We ran RPBE on r2SCAN geometries on one impact of a neutral 25 eV Kr atom on rearranged amorphous SiO₂ with F (0 K slab, normal-incidence trajectory whose line lies 0.56 Å from F 1.4 Å under the top and 0.92 Å from Si 2.3 Å under the top, taken at the projectile's force maximum) (remark: not checked against measurements; one trajectory, not a mean; a learned potential made the glass) and found that its PE vs. resting slab + distant projectile is 6.17 eV.